Calculated properties

Calculations on Mg4HfZr3Cu3AgIn4 (R3m) with BEEF-vdW (remark: doubtful: it includes the strain energy of another functional's geometry) yield an energy of mixing from Mg4Hf4Cu3AgIn4 and Mg4Zr4Cu3AgIn4 in the P-43m structure of -0.859 meV/atom.